- dissociation of adsorbed SiClF into adsorbed SiCl and adsorbed F on the Si-terminated (021) surface of C49-TiSi2 (indexed with a < c < b): rev-vdW-DF2 fluorine-silicon distance in the activated complex (bond being broken) 2.06 Å, ν‡ (magnitude of the imaginary frequency, fixed slab) 197 cm^-1, net QTAIM charge on the adsorbate in the transition state -0.69 e, zero-point vibrational energy correction to the forward reaction barrier -0.04 eV
- SiClF2* ⟶ SiClF* + F* at the Si-terminated (011) facet of PtSi (lattice constants b < a < c): rev-vdW-DF2 fluorine-silicon distance in the activated complex (bond being broken) 2.35 Å, ν‡ (magnitude of the imaginary frequency, fixed slab) 61 cm^-1, net QTAIM charge on the adsorbate in the transition state -0.36 e, zero-point vibrational energy correction to the forward reaction barrier -0.04 eV